First-principles data

| formula | symmetry | method | result |
|---|---|---|---|
| KSrB5O9 | P21/c | r²SCAN | electrons per atom (filled shells, K 3p) 6.0; band centre from the valence band top (filled shells, K 3p) -11.05 eV; electrons per atom (filled shells, B 2p) 1.1; band centre from the valence band top (filled shells, B 2p) -5.05 eV; electrons per atom (filled shells, O 2p) 5.0; band centre from the valence band top (filled shells, O 2p) -2.93 eV |
| Ba₂CaAlSi₂ | Ibam | r²SCAN | magnetic moment 0.1 μB per atom |
| HfSnS₃ | Pnma | r²SCAN+rVV10 | distance to the next valence band 0.15 eV |
| YPd4P2 | Pnma | r²SCAN | field gradient Vzz (Y) -3.44 ×10²¹ V/m²; field gradient's asymmetry (Y) 0.55 |
| LiAc₄AgO₈ | Cmmm | r²SCAN + SOC | valence spin splitting 0.00 meV; valence spin splitting coefficient α 0.00 eV Å; conduction spin splitting 0.00 meV; conduction spin splitting coefficient α 0.00 eV Å |
| Ti₄CuGaN₂ | P6̄m2 | r²SCAN | states at the Fermi level 0.55 per eV per atom |
| LaIr₂Si₂ | P4/nmm | r²SCAN | nearest neighbours (Ir–Si) 2.45 Å; nearest neighbours (La–Ir) 3.19 Å |
| Sc5MnPt6 | Immm | r²SCAN | sizes of spin moments (with spin-orbit coupling, Mn) 4.30 μB |
| Cs2AuBr4 | P4/mmm | HSE | calculated least direct gap 1.45 eV; calculated band gap with spin-orbit coupling 1.39 eV |
| Mg₇(HPO₄)₄(PO₄)₂ | P1̄ | r²SCAN | distance to the next valence band 0.05 eV |
| C₁₅H₁₇Br₂FeN₂O₃ | P1̄ | r²SCAN+rVV10 | volume 10 Å³ per atom |
| C₁₃H₂₁BrN₂O | P1̄ | r²SCAN+rVV10 | field gradient Vzz (O) -14.7 ×10²¹ V/m²; field gradient's asymmetry (O) 0.79; quadrupole coupling size (O) 9.10 MHz; highest NQR line (O) 2.49 MHz; field gradient Vzz (Br) -2.94 ×10²¹ V/m²; field gradient's asymmetry (Br) 0.91 |
| RbFePuSe₃ | P2₁/m | r²SCAN+rVV10 | volume 30 Å³ per atom |
| K3Ce3PaSe8 | R-3m | r²SCAN+rVV10 | distance to the next valence band of its spin 0.22 eV; distance to the valence top of the other spin 1.87 eV |
| NaH₅P₂O₆ | Cc | r²SCAN shifted to the HSE06 gap | refractive index at long wavelengths 1.54; electronic permittivity 2.38; refractive index at 589 nm 1.55; birefringence at long wavelengths 0.013; birefringence at 589 nm 0.014; Abbe number 74 |
| LiSO₃F | C2/m | r²SCAN+rVV10 | elastic constant (C46) -2.9 GPa |
| C₁₂H₁₀N₂S₂ | P2₁ | r²SCAN+rVV10 | nearest neighbours (C–H) 1.08 Å; nearest neighbours (C–N) 1.29 Å; nearest neighbours (C–C) 1.37 Å; nearest neighbours (C–S) 1.71 Å |
| Pd₈Si₂P | C2/m | r²SCAN | shear modulus 41.3 GPa; Young's modulus 115 GPa; Poisson ratio 0.39; density 9.87 g/cm³; hydrostatic bulk modulus 177 GPa; universal anisotropy index 1.3 |
| V₁₀Si₆C | P3̄1m | r²SCAN | formation energy -0.7 eV per atom |
| CuZnCr₄Te₈ | F4̄3m | r²SCAN+rVV10 | states at the Fermi level per eV per atom of its element (Cu 3d) 0.19; states at the Fermi level per eV per atom of its element (Zn 3d) 0.009; states at the Fermi level per eV per atom of its element (Cr 3d) 0.11; states at the Fermi level per eV per atom of its element (Te 5s) 0.003; states at the Fermi level per eV per atom of its element (Te 5p) 0.32 |
| Rb₄Fe₂S₅ | P1̄ | r²SCAN+rVV10 | volume 28 Å³ per atom |
| Pr(HCO2)3 | R3m | r²SCAN | mean Bader charge (Pr) 2.37 e; mean Bader charge (H) 0.12 e; mean Bader charge (C) 1.68 e; mean Bader charge (O) -1.30 e |
| La₂Pd₃Sb | P6₃/mmc | r²SCAN | mean interband ε2 from 800 to 2500 nm 13 |
| TaV₄Mn₅ | P4/mmm | r²SCAN | states at the Fermi level 0.52 per eV per atom |